DFT results

## RhNi (I41/amd), (100) surface, 5.4 Å film
HSEsol results
remark: doubtful
electron work function: 4.7 eV